Crystal & Space group & Case & Functional & Remark & Result \\
\hline
(100) HgCd2S3 surface & Cmc2_1 & 18.6-Å-thick slab & Stillinger-Weber (force field) & - & surface energy per unit area 0.92 J/m² \\
(110) La5As4Bi surface & I4/mmm & 12.4-Å-thick slab & PET-OMat-S (machine-learned potential) & - & surface energy per unit area 0.48 J/m² \\
lacunar spinel V4GaSe8 & F-43m & Fe substituting for V, 25% Fe & PBEsol & - & unit-cell edge length a 9.943 Å; average distance from the impurity site to the 9 nearest atoms 2.586 Å; relative change in volume per atom -3.142 % \\
tetragonal CuSrO2 & - & Cr incorporated on the Cu sublattice (Cr_Cu), 1/8 substitution & HSE06 & doubtful: differences from other cells or methods may come from unequal k-meshes, smearings or other settings & maximum spin magnetic moment on a single atom 3.063 μ_B \\
Ni2Nb & Fd-3m & Au incorporated on the Ni sublattice (Au_Ni), 1/16 substitution & PBEsol+DMFT & - & highest long-lived on-site d-electron moment in the paramagnetic (PM) phase 0.317 μ_B; highest instantaneous on-site magnetic moment of the d electrons 1.791 μ_B \\
NbBaAs & P4/nmm & - & rev-vdW-DF2 & - & N(E) within ~0.4 eV of EF 0.456 states/eV per atom \\
AuAg3La6 & Amm2 & - & MACE-MPA-0 (machine-learned potential) & - & shear modulus (VRH average) 16.84 GPa; isotropic Young's modulus in the Voigt–Reuss–Hill (VRH) scheme 44.14 GPa; maximum zone-centre vibrational frequency of the computational cell 96.26 cm⁻¹; energy relative to the composition-weighted average of La3Au2 and La3Ag2 in their I4/mmm forms 0.703 meV/atom; νH 0.311; polycrystalline longitudinal sound velocity 2.834 km s⁻¹ \\
lanthanum stannate & Fd-3m & Ge incorporated on the O sublattice (Ge_O) (next to 2 Sn), 1/28 substitution & SevenNet-l3i5 (machine-learned potential) & - & substitution energy 7.52 eV \\
PtMnSe4 & C2/m & 2D sheet, N = 2 layers & TM & not the ground state & E_vac − E_CBM 5.10 eV \\
rutile germanium oxide & - & Ta incorporated on the Ge sublattice (Ta_Ge), 1/8 substitution & PBEsol & - & substitution energy -2.12 eV \\
(11-20) V2NbC2 surface & R-3m & 9.0-Å-thick slab & r²SCAN & - & surface energy per unit area 3.29 J/m² \\
(110) Ga2Pt4Ca3 surface & C2/m & 7.8-Å-thick slab & r2SCAN+SOC & - & work function Φ 3.37 eV \\
In4CuAg3Te8 & P-4 & As incorporated on the Te sublattice (As_Te) (next to 1 Ag, 1 Cu and 2 In), 1/16 substitution & r2SCAN+rVV10 & - & substitution energy 0.91 eV \\
Al3Cu2RhHf3 & P31m & neutral Rh-on-Al antisite (Rh_Al), relative to the pure elements, supercell of 54 atoms & r2SCAN+SOC & doubtful: it includes the strain energy of another functional's geometry & E_form 0.85 eV \\
ordered Ta0.5Nb0.5Ni3 & Cmmm & - & r²SCAN & - & ρ_calc 10.79 g/cm³; mean nearest-neighbor separation 2.544 Å; mean nearest-neighbour (NN) distance of tantalum for a coordination number of 12 2.573 Å; mean nearest-neighbour (NN) distance of niobium for a coordination number of 12 2.574 Å \\
(11-20) GaCuMn surface & P-6m2 & 10.2-Å-thick slab & PBEsol & - & mean nearest-neighbor separation 2.463 Å; film thickness measured between the outermost atomic centers 8.498 Å; smallest interatomic separation 2.335 Å \\